[PBEsol] low-cristobalite SiO2(101) (single-silanol coverage: 4.9 nm⁻²), band of the skeletal bend at N bonded to two C, Hf and Si (one mode per cell) at the reacting site after the step Hf-O-H* + SiH(NMe2)3 → Hf-O-SiH(NMe2)2* + HNMe2 (earlier: HfCl4 binds at O-H and loses Cl as HCl, then H2O replaces the grafted group's Cl with OH, releasing HCl (three times)), cell covering 1.6 square nanometres (remark: not checked against measurements; the product may have lower forms; rough, from few k-points): infrared intensity (per cell, summed over both in-plane directions) = 14 km/mol
[HSE06] ZrSiO4 in I41/amd, O monovacancy neighboring a H interstitial defect, charge -2, spin 1/2, about C1 symmetry, nucleus: Zr with 1 H at 2.02 Å and 7 O at 2.11 to 2.33 Å, 3.15 Å from the atom with the most spin (remark: hardly checked against measurements for such a metal; the orbital term is left out, and may be large; the isotropic part lacks core polarization): axial ⁹¹Zr hyperfine coupling b (A∥ = a + 2b) = -9.40 MHz
[HSE06] interstitial O near the interface of amorphous SiO2 on amorphous InGaZnO4 (model 2), 4.0 Å into the amorphous InGaZnO4 from interface 2, bonded to 2 In + 1 Zn at charge +1, bonded to 2 In + 1 Zn at charge -2 (remark: one site in one model; a metastable level; the defect moves or rebonds away from this site; not converged with the cell's size; its depth differs with its charge; this method missed its lab check; includes rebonding): vertical level above valence band of amorphous InGaZnO4 (charge -1 to -2) = 3.47 eV, relaxation energy after the vertical transition (charge -1 to -2) = 2.00 eV, mass-weighted displacement ΔQ between the charge states (-1/-2) = 14.4 amu^½ Å
[r2SCAN] zinc-blende InP in F-43m, O on P's site next to Si on In's site, charge +2, Cs symmetry, local vibrational mode: the 6th highest of 7 found about its light atoms, in a phonon gap (remark: its lab check passed, but had no case like this; the defect has a further local mode, which wasn't calculated): harmonic wavenumber = 252 cm-1, harmonic wavenumber (¹⁸O in place of ¹⁶O at the defect's O) = 249 cm-1, harmonic wavenumber (³⁰Si in place of ²⁸Si at the defect's Si) = 252 cm-1